Simulation summary

At the r²SCAN+rVV10 with HSE06 band edges level, CoAl(110) on ZrO2(210) (polar orthorhombic hafnia structure) shows an n-SBH of 1.69 eV.
According to r²SCAN+rVV10, a TeO2/Bi2Se3 van der Waals heterostructure has an adhesion energy of 13.89 meV/Å^2, an interfacial distance of 3.069 Å and an interface dipole Δ of -0.069 eV.
According to r2SCAN, GaN with an a-Si2Tb2O7 overlayer (remark: a learned potential made the glass) has a ρ (insulator) of 5.251 g/cc and an ion-clamped dielectric constant of the insulator of 2.980.
According to r²SCAN+rVV10, a film of Pnma LaScO3(100) on Im-3m W(110) (remark: carriers leaked into the film; an idealized interface; this method failed its lab check) has a clamped-ion inverse interface capacitance of -2.1 m²/F and a ΔEOT in the optical (ion-clamped) limit of -0.7 Å.